Simulation summary

Sn2InV2 (Cmce, orthorhombic) by r2SCAN -> calculated energy gap 0.00 eV
SrTcMnP2 (I-4m2) by r2SCAN -> optical absorption per unit volume of a small spherical particle in water between 400 and 700 nm 19 μm²/μm³, optical absorption per unit volume of a small spherical particle in water between 700 and 1350 nm 6.6 μm²/μm³